[r²SCAN] SrBi2B4O10 (space group P-1): conduction-band effective mass at 21° from [11̄0] = 2.7 m₀, conduction-band effective mass at 22° from [110] = 3.8 m₀, electron effective mass in a direction tilted 19 degrees from the perpendicular to the ab plane = 5.7 m₀